{"formula": "gaseous RhCp(vtms)(CO)⁺", "case": "doublet, cation of: carbonyl(cyclopentadienyl)(vinyltrimethylsilane)rhodium", "xc": "ωB97X-D3(BJ)", "Hirshfeld spin population on the vinyltrimethylsilane ligand": 0.11, "sum of Hirshfeld spin populations on C and O of the carbonyl ligand": 0.04}